AgAuBaSr (F-43m)
functional: r²SCAN
states at the Fermi level per eV per atom of its element (Ba 5d): 1.27
states at the Fermi level per eV per atom of its element (Sr 4d): 0.72
states at the Fermi level per eV per atom of its element (Ag 4d): 0.035
states at the Fermi level per eV per atom of its element (Au 5d): 0.051

MgSr (Cmcm)
functional: r²SCAN
states at the Fermi level per eV per atom of its element (Sr 4d): 1.23

As6Ge6Na (C2/m)
functional: r²SCAN
states at the Fermi level per eV per atom of its element (Ge 4s): 0.17
states at the Fermi level per eV per atom of its element (Ge 4p): 0.15
states at the Fermi level per eV per atom of its element (As 4s): 0.045
states at the Fermi level per eV per atom of its element (As 4p): 0.28

Ba2ScSe6Zr (Fm-3m)
functional: r2SCAN+rVV10
states at the Fermi level per eV per atom of its element (Ba 5d): 0.076
states at the Fermi level per eV per atom of its element (Sc 3d): 0.009
states at the Fermi level per eV per atom of its element (Zr 4d): 0.012
states at the Fermi level per eV per atom of its element (Se 4p): 0.56

Ag5Al6Ca3 (Pmmn)
functional: r²SCAN
states at the Fermi level per eV per atom of its element (Ca 3d): 0.41
states at the Fermi level per eV per atom of its element (Ag 4d): 0.058
states at the Fermi level per eV per atom of its element (Al 3p): 0.45

Cl2KPuTe (Cmcm)
functional: r2SCAN+rVV10
states at the Fermi level per eV per atom of its element (Pu 6d): 0.015
states at the Fermi level per eV per atom of its element (Pu 5f): 0.34
states at the Fermi level per eV per atom of its element (Te 5s): 0.00
states at the Fermi level per eV per atom of its element (Te 5p): 0.005
states at the Fermi level per eV per atom of its element (Cl 3p): 0.001

Fe3Ir12V (P4/mmm)
functional: r²SCAN
states at the Fermi level per eV per atom of its element (V 3d): 0.83
states at the Fermi level per eV per atom of its element (Fe 3d): 0.55
states at the Fermi level per eV per atom of its element (Ir 5d): 0.78

AgAu3Sr4 (Pmm2)
functional: r²SCAN
states at the Fermi level per eV per atom of its element (Sr 4d): 0.72
states at the Fermi level per eV per atom of its element (Ag 4d): 0.030
states at the Fermi level per eV per atom of its element (Au 5d): 0.044

Cr4PtRh3 (Pmma)
functional: r²SCAN
states at the Fermi level per eV per atom of its element (Cr 3d): 0.84
states at the Fermi level per eV per atom of its element (Rh 4d): 0.63
states at the Fermi level per eV per atom of its element (Pt 5d): 0.39

MoTiZr (Imma)
functional: r²SCAN
states at the Fermi level per eV per atom of its element (Zr 4d): 1.13
states at the Fermi level per eV per atom of its element (Ti 3d): 1.16
states at the Fermi level per eV per atom of its element (Mo 4d): 0.58

HHgPd3 (Pm-3m)
functional: r²SCAN
states at the Fermi level per eV per atom of its element (Pd 4d): 0.74
states at the Fermi level per eV per atom of its element (Hg 5d): 0.051
states at the Fermi level per eV per atom of its element (H 1s): 0.10

NiPt (P1)
functional: r²SCAN
states at the Fermi level per eV per atom of its element (Ni 3d): 0.95
states at the Fermi level per eV per atom of its element (Pt 5d): 0.57

AlSr3Zn (Cmcm)
functional: r2SCAN+rVV10
states at the Fermi level per eV per atom of its element (Sr 4d): 0.53
states at the Fermi level per eV per atom of its element (Zn 3d): 0.007
states at the Fermi level per eV per atom of its element (Al 3p): 0.91

Fe3SiTa2 (P6_3/mmc)
functional: r²SCAN
states at the Fermi level per eV per atom of its element (Ta 5d): 1.25
states at the Fermi level per eV per atom of its element (Fe 3d): 0.93
states at the Fermi level per eV per atom of its element (Si 3p): 0.16

CrFeGeRu (F-43m)
functional: r²SCAN
states at the Fermi level per eV per atom of its element (Cr 3d): 0.13
states at the Fermi level per eV per atom of its element (Fe 3d): 0.11
states at the Fermi level per eV per atom of its element (Ru 4d): 0.062
states at the Fermi level per eV per atom of its element (Ge 4s): 0.002
states at the Fermi level per eV per atom of its element (Ge 4p): 0.019

Ba2InO6Pt (R-3m)
functional: r²SCAN
states at the Fermi level per eV per atom of its element (Ba 5d): 0.074
states at the Fermi level per eV per atom of its element (Pt 5d): 1.73
states at the Fermi level per eV per atom of its element (In 5s): 0.002
states at the Fermi level per eV per atom of its element (In 5p): 0.047
states at the Fermi level per eV per atom of its element (O 2p): 0.46

dichromium nitride (Pbcn)
functional: r²SCAN
states at the Fermi level per eV per atom of its element (Cr 3d): 0.20
states at the Fermi level per eV per atom of its element (N 2p): 0.025

B2CuO6Yb2 (C2/m)
functional: r²SCAN
states at the Fermi level per eV per atom of its element (Yb 5d): 0.020
states at the Fermi level per eV per atom of its element (Yb 4f): 5.03
states at the Fermi level per eV per atom of its element (Cu 3d): 0.98
states at the Fermi level per eV per atom of its element (B 2p): 0.007
states at the Fermi level per eV per atom of its element (O 2p): 0.076

V6RhIr (Pm-3)
functional: r²SCAN
states at the Fermi level per eV per atom of its element (V 3d): 0.51
states at the Fermi level per eV per atom of its element (Rh 4d): 0.25
states at the Fermi level per eV per atom of its element (Ir 5d): 0.16

AuLaMg2Pt (I4mm)
functional: r²SCAN
states at the Fermi level per eV per atom of its element (La 5d): 1.03
states at the Fermi level per eV per atom of its element (La 4f): 0.13
states at the Fermi level per eV per atom of its element (Pt 5d): 0.17
states at the Fermi level per eV per atom of its element (Au 5d): 0.059

Al7AuBa2 (P4mm)
functional: r²SCAN
states at the Fermi level per eV per atom of its element (Ba 5d): 0.40
states at the Fermi level per eV per atom of its element (Au 5d): 0.072
states at the Fermi level per eV per atom of its element (Al 3p): 0.27

HfNb3Zn8 (P3m1)
functional: r²SCAN
states at the Fermi level per eV per atom of its element (Hf 5d): 1.20
states at the Fermi level per eV per atom of its element (Nb 4d): 1.08
states at the Fermi level per eV per atom of its element (Zn 3d): 0.016

AuGaV2 (P4/nmm)
functional: r²SCAN
states at the Fermi level per eV per atom of its element (V 3d): 1.32
states at the Fermi level per eV per atom of its element (Au 5d): 0.081
states at the Fermi level per eV per atom of its element (Ga 4s): 0.031
states at the Fermi level per eV per atom of its element (Ga 4p): 0.11

Ti4Ta2In3C3 (C2/c)
functional: r²SCAN
states at the Fermi level per eV per atom of its element (Ti 3d): 0.79
states at the Fermi level per eV per atom of its element (Ta 5d): 0.62
states at the Fermi level per eV per atom of its element (In 5s): 0.013
states at the Fermi level per eV per atom of its element (In 5p): 0.11
states at the Fermi level per eV per atom of its element (C 2p): 0.028

NiSbTe (Pmn2_1)
functional: r²SCAN
states at the Fermi level per eV per atom of its element (Ni 3d): 0.73
states at the Fermi level per eV per atom of its element (Sb 5s): 0.10
states at the Fermi level per eV per atom of its element (Sb 5p): 0.37
states at the Fermi level per eV per atom of its element (Te 5s): 0.051
states at the Fermi level per eV per atom of its element (Te 5p): 0.43

CuP (Cmcm)
functional: r²SCAN
states at the Fermi level per eV per atom of its element (Cu 3d): 0.12
states at the Fermi level per eV per atom of its element (P 3p): 0.31

Y5IrPd2 (Pbam)
functional: r²SCAN
states at the Fermi level per eV per atom of its element (Y 4d): 0.84
states at the Fermi level per eV per atom of its element (Ir 5d): 0.089
states at the Fermi level per eV per atom of its element (Pd 4d): 0.12

GaPt (P6_3/mmc)
functional: r²SCAN
states at the Fermi level per eV per atom of its element (Pt 5d): 0.13
states at the Fermi level per eV per atom of its element (Ga 4s): 0.073
states at the Fermi level per eV per atom of its element (Ga 4p): 0.21

CuSe4TiZr (Imma)
functional: r²SCAN
states at the Fermi level per eV per atom of its element (Cu 3d): 0.081
states at the Fermi level per eV per atom of its element (Zr 4d): 0.48
states at the Fermi level per eV per atom of its element (Ti 3d): 1.76
states at the Fermi level per eV per atom of its element (Se 4p): 0.093

ScZr2AgN (P4/mmm)
functional: r²SCAN
states at the Fermi level per eV per atom of its element (Sc 3d): 0.52
states at the Fermi level per eV per atom of its element (Zr 4d): 0.67
states at the Fermi level per eV per atom of its element (Ag 4d): 0.12
states at the Fermi level per eV per atom of its element (N 2p): 0.039

Ge13Rh4Sm3 (Pm-3n)
functional: r²SCAN
states at the Fermi level per eV per atom of its element (Sm 5d): 0.27
states at the Fermi level per eV per atom of its element (Rh 4d): 0.19
states at the Fermi level per eV per atom of its element (Ge 4s): 0.041
states at the Fermi level per eV per atom of its element (Ge 4p): 0.23

NdOs2Si2 (I4/mmm)
functional: r²SCAN
states at the Fermi level per eV per atom of its element (Nd 5d): 0.52
states at the Fermi level per eV per atom of its element (Os 5d): 0.63
states at the Fermi level per eV per atom of its element (Si 3p): 0.15